Simulation summary

InAlP2 (P-4m2) with O on 6.25% of the P sites (1.4×10²¹ cm⁻³), ordered alloy, periodic array of neutral dopants, at the undoped r2SCAN lattice, no spin-orbit coupling | r²SCAN (remark: not checked against measurements) | computed mean energy of the lowest majority-spin impurity band in the gap (above the valence band edge) 0.51 eV | computed bottom of the lowest majority-spin impurity band in the gap (above the valence band edge) 0.16 eV | computed top of the lowest majority-spin impurity band in the gap (above the valence band edge) 0.60 eV | filling of the lowest majority-spin impurity band in the gap 100 % | share on O of the lowest majority-spin impurity band in the gap 11 % | share on O's neighbors of the lowest majority-spin impurity band in the gap 40 %